{"formula": "gas-phase reaction HfF2(OH)2 → HfF2(OH) + OH", "xc": "PBE0-D3(BJ)", "Hf-L bond length in the reactant (L = leaving ligand, bound through O) [angstrom]": 1.900, "summed Wiberg-Mayer bond order to the departing ligand": 1.04, "relaxed force constant of the bond that breaks [N/m]": 300, "Σq_Bader over the atoms of the leaving ligand, reactant state [e]": -0.66, "De to unrelaxed fragments [kJ mol⁻¹]": 566}